DFT results

* tetragonal Ti4CN [I-4m2, #119]: DFT (PBEsol) density of states within about 0.2 eV of the Fermi level 0.531 states/eV per atom
* orthorhombic Mn5Co [Pmmm, #47]: DFT (r2SCAN) density of states within about 0.2 eV of the Fermi level 0.917 states/eV per atom